Calculated properties

monoclinic C5H5N6NaO (P21/c) by r2SCAN + spin-orbit coupling → r²SCAN bandgap including SOC 3.72 eV
monoclinic LiAc2RuO6 (C2/m) by hybrid DFT (HSE06) → calculated E_g (direct) 2.59 eV
orthorhombic Ti5Rh6Sn (Immm) by DFT (r2SCAN) → plasma frequency 2.98 eV, r.m.s. Fermi speed 3.19 ×10⁵ m/s, product of resistivity and mean free path 19.9 ×10⁻¹⁶ Ω m², lowest Drude plasma frequency 1.29 eV, maximum Drude plasma frequency 4.54 eV, ρ × λ (best axis) 9.96 ×10⁻¹⁶ Ω m²
trigonal La3YAl8 (P3m1) by DFT (r2SCAN) → mean Bader effective charge Q_B of La 1.07 e, mean Bader effective charge Q_B of Y 1.43 e, mean Bader effective charge Q_B of Al -0.58 e
monoclinic Sr2GaGeN (P21/m) by DFT (r2SCAN) → occupation n_4s per Ga atom 1.1, occupied Ga 4s band centre relative to the VBM -7.06 eV, occupation n_4p per Ga atom 1.9, occupied Ga 4p band centre relative to the VBM -3.57 eV, occupation n_4s per Ge atom 1.5, occupied Ge 4s band centre relative to the VBM -8.08 eV
Sc2InIrO8 (Cmmm) by DFT (r2SCAN) → small-sphere absorption in water over the 400–700 nm range 29 μm²/μm³, small-sphere absorption in water over the 700–1350 nm range 6.0 μm²/μm³
cubic ScRh2Sb (Fm-3m) by DFT (r2SCAN) → Fermi-level DOS including spin-orbit effects 0.92 per eV per atom
monoclinic MnTiO4 (P21/c) by r2SCAN+U → b-axis hole effective mass 1.7 m0, hole mass along an axis tilted 6° from [10−1] 1.8 m0, hole mass along an axis tilted 6° from [101] 2.2 m0
Ba2ICl3 (P-4m2) by r2SCAN + spin-orbit coupling → valence-band spin splitting 0.00 meV, spin-splitting energy ΔE (CB) 0.00 meV
C14H26Cu2N4O10 (P-1) by r2SCAN+rVV10 → energy above hull (E_hull) 142 meV/atom, cohesive energy of the solid 4.51 eV atom⁻¹, D_calc 1.82 g/cm3
monoclinic Ga2Al3O8 (C2/m) by hybrid DFT (HSE06) → calculated VBM–CBM gap 0.00 eV
orthorhombic Na2FeSe2 (Ibam) by DFT (r2SCAN) → electron mass parallel to the c-axis 1.7 m0, electron effective mass along the b axis 6.9 m0, m_e* along a 19 m0